Q: What does the Bethe-Salpeter equation (on r2SCAN's bands) give for orthorhombic Sb2O3 (space group Cmc2_1)?
A: The BSE binding energy of the lowest singlet exciton is 0.313 eV, the E(first bright exciton) − E(S1) is 0.000 meV, the total oscillator strength of the lowest bright exciton is 0.75 per nm³, the oscillator strength of the first bright exciton along its strongest polarization direction is 2.2 per nm³ and the energy of the lowest singlet exciton relative to the lowest triplet is 322.4 meV.